First-principles data

* HfTiSi in Pnma: optB88-vdW theoretical band gap 0.00 eV
* MgYAl4 intermetallic in Immm: HSE theoretical band gap 0.00 eV